{"formula": "4H-SiC", "sg": "P63mc", "case": "As on Si's site next to Be on Si's site, 4H polytype, charge -1, on the Si site with 4 C at 1.89 to 1.90 Å, atom: As with 4 C at 1.88 to 1.95 Å, part of the defect", "xc": "HSE06 ΔSCF on r2SCAN geometries", "remark": "such values missed their lab check", "ΔE_B(As 3d) relative to As_Si (q = +1) [eV]": -0.97}
{"formula": "Al2O3 on As-terminated In0.5Ga0.5As(001)", "case": "As atom (bonded to 1 Ga at 2.48 Å, 1 As at 2.48 Å and 1 In at 2.63 Å; 1.4 Å from the defect's centre; 1.0 Å into the In0.5Ga0.5As from the interface) at an As dangling bond (backed by one As, one Ga and one In) with added F (charge -2; at the interface) in a stack", "xc": "HSE06 ΔSCF", "remark": "atoms' shifts narrowly missed their lab check; one small model of the interface; the alloy is an ordered stand-in; the passivant doesn't stay bonded at the defect; the defect has rebonded away from its first site", "defect-induced shift in the As 3d binding energy of the same atom [eV]": -1.51}